Computed values

ZrSiO4 [I41/amd], interstitial W by G₀W₀@r²SCAN + r²SCAN relaxation energies (remark: a lower state may be missing; spin-orbit coupling matters here, and is left out; less sure for a partly filled d or f shell; the carriers may be the host's own; a charge may not be stable; the host's gap may be too narrow; not converged with the cell's size; not checked against measurements) => charge-state transition level (4-/2-) referenced to the VBM 6.44 eV
Mo–ligand bond scission in Mo((CH$_{3}$)$_{3}$CN)* forming Mo* and (CH$_{3}$)$_{3}$CN* on Mo$_{5}$Si$_{3}$(110) with Si termination by rev-vdW-DF2 (remark: the saddle has no imaginary mode on a rigid slab) => d(Mo–N) at the transition state for the bond being cleaved 3.45 angstrom, q$_{ads}$(TS), net Bader charge -0.77 e, ZPE difference between transition state and initial state -0.02 eV
isolated neutral Ru–Cd atom pair, pair energy minus the sum of the isolated-atom energies, lowest state found by scalar-relativistic ωB97M-V (remark: not checked against measurements) => pair potential V(r) at r = 2.4 Å -0.081 eV, pair potential V(r) at r = 2.6 Å -0.348 eV
Al [Fm-3m, no. 225], defect pair of silicon and off-center fluorine, each replacing one aluminum atom,, cell with 108 lattice sites, actual separation 2.59 Å, nominal site separation 2.82 Å, no bridging host atom, F 2-fold coordinated to Al by DFT-r2SCAN => shortest F-Al interatomic distance 1.85 angstrom, offset Δr(F) from the lattice site 1.42 angstrom
clean (110)-oriented InP surface, reaction H2S(g) → SH* + H* (dissociative adsorption; SH goes to the In atom and H to the P atom) at two bonded surface atoms (bare In and bare P), simulation box cross-sectional area: 1.47 nm2 by transition-state theory on HSE06-D3(BJ)//r²SCAN+rVV10 (remark: r2SCAN+rVV10 missed its lab check on barriers) => log10 of the number of barrier crossings per second per free site from the gas at 1 Torr and 400 °C 2.8, log10 of the number of barrier crossings per second per free site from the gas at 1 Torr and 550 °C 2.8, log10 of the number of barrier crossings per second per free site from the gas at 1 Torr and 700 °C 2.9, log10(k$_{f}$/s⁻¹) at 400 °C starting from the adsorbed pre-reaction complex 6.6, log10(k$_{f}$/s⁻¹) at 550 °C starting from the adsorbed pre-reaction complex 7.8, log10(k$_{f}$/s⁻¹) at 700 °C starting from the adsorbed pre-reaction complex 8.6
the gas-phase dissociative electron attachment e⁻ + CoCl2(SMe2) → CoCl(SMe2)⁻ (as loosely held pieces) + Cl by PBE0-D3(BJ)//ωB97X-D3(BJ) (remark: not checked against measurements; a ground state's spin is unsure) => 0 K thermochemical threshold energy 3.05 eV
F_O in low-density a-InGaZnO$_{4}$ (5.24 g/cm³), O site, d(O–Zn) = 1.99, 2.00 Å and d(O–In) = 2.05, 2.16 Å in the defect-free cell, E$_{F}$ = E$_{CBM}$, chemical potentials from ½F$_{2}$ and ½O$_{2}$ by HSE06 (relaxed in HSE06) (remark: a learned potential made the glass; not checked against measurements; one site in one model; the ion has left its site, so it's more like an interstitial near a neutral vacancy) => formation energy in charge state -1 -0.13 eV
the gas-phase dissociation GaHI2 → GaHI + I by CCSD(T)//ωB97X-D3(BJ) (remark: not checked against measurements) => ΔE$_{diss}$(0 K) 3.01 eV